DFT results

With HISS, we obtain for triclinic Sr2Cd11C13N26 in P-1, no. 2 (dopants far apart) (remark: doubtful: it includes the strain energy of another functional's geometry) an interaction energy of the pair (negative for attraction) of -0.055 eV. Calculations on a thin (001)-oriented layer of intermetallic Pd2Ni (~12 Å thick ({110} of the parent cubic lattice), outermost Pd replaced by Rh) with PBEsol+DMFT yield a largest lasting moment of a d shell in the paramagnet of 0.680 μB, a largest instantaneous moment of a d shell of 1.334 μB and a mass enhancement of the quasiparticles of 1.872. With HSE03, we obtain for Hg2Zn3Se4Te in R3m a computed smallest direct gap of 0.491 eV and a hole mass (harmonic mean over directions) of 0.171 m_e. Calculations on P on the Se site (next to 3 Cd and 1 Mg) in rhombohedral MgCd5S2Se4 in R3, no. 146 (1-in-8 replacement) with LDA (remark: doubtful: the moment doesn't fit the electron count, so bands are partly filled on this k-mesh) yield a net spin moment of the cell of 0.776 μB and a largest spin moment on one atom of 0.364 μB. Calculations on a (100) slab of tetragonal ZrS (zirconium monosulfide) in P4/nmm, no. 129 (16.1 Å thick layer) with MS1 (remark: doubtful: it includes the strain energy of another functional's geometry) yield a surface energy of 1.13 J/m2. With r2SCAN+SOC, we obtain for Rh3BSn in I4/mcm a density of states within about 0.4 eV of the Fermi level of 0.456 states/eV per atom. Calculations on a (010) slab of orthorhombic zirconium titanium tungsten nitride ZrTi2WN2 in Amm2, no. 38 (6.9 Å thick layer) with LDA yield a density of states within about 0.2 eV of the Fermi level of 0.891 states/eV per atom. Calculations on Au on the Cu site in kaliochalcite (KH3Cu2S2O10) (1-in-4 replacement) with r2SCAN (remark: doubtful) yield a computed widest gap near the Fermi level of 2.446 eV and a computed gap between filled and empty levels of 0.204 eV. Calculations on monoclinic intermetallic TiRh2Co in C2/m, no. 12 with r2SCAN yield a density of states within about 0.4 eV of the Fermi level of 0.690 states/eV per atom, a spin polarisation near the Fermi level of -34.08 % and a largest spin moment on one atom of 2.102 μB. With r2SCAN, we obtain for a neutral Cu vacancy defect (10-fold site) in trigonal magnesium copper arsenide MgCuAs in P3m1, no. 156 (relative to the pure elements, supercell of 54 atoms) a formation energy of -0.53 eV. With r2SCAN, we obtain for a neutral Cu vacancy defect in monoclinic copper gallium tungsten oxide CuGaW2O8 in C2/c, no. 15 (48-atom supercell) a net spin moment of the cell of 1 μB and a largest spin moment on one atom of 0.323 μB. Calculations on a neutral N vacancy defect (site 1 of 2) in tetragonal Zr5C2N3 in I4/mmm, no. 139 (50-atom supercell) with r2SCAN yield a density of states within about 0.4 eV of the Fermi level of 0.257 states/eV per atom. Calculations on Cr on the Si site in tetragonal Ba3SiO5 (tribarium silicate) in I4/mcm, no. 140 (1-in-4 replacement) with HSE06 (remark: doubtful: it includes the strain energy of another functional's geometry) yield a substitution energy of 3.73 eV. With PET-OMat-S (machine-learned potential), we obtain for monoclinic LaYFe2CGe2 in Cm, no. 8 a formation energy of -0.59 eV/atom. With r2SCAN+D3(BJ)-ATM, we obtain for a nanosheet of monoclinic InGa5Se5S in Cm, no. 8 (2-layer slab) a cleavage energy of 0.23 J/m2. Calculations on a (001) slab of orthorhombic SrTeO4 (strontium tellurate) in Pbcn, no. 60 (7.6 Å thick layer) with r2SCAN+D3(BJ)-ATM yield an electron affinity of 4.08 eV.